{"formula": "uncovered (-111) face of HfO2 in the monoclinic phase", "case": "one impact of a neutral 5 eV Cl atom, incident along the normal, aimed at a point 0.1 Å from the highest Hf atom, on a line that passes 1.69 Å from O at the top and 0.10 Å from Hf 0.9 Å below the top, slab at 0 K", "xc": "r2SCAN molecular dynamics", "remark": "not checked against measurements; one trajectory, not a mean", "exit energy of the reflected Cl [eV]": 1.32, "Cl energy retention on reflection [%]": 26.5, "polar exit angle θf of scattered Cl, measured from the normal [degrees]": 14, "scattering angle θ of reflected chlorine (from the direction of incidence) [degrees]": 166}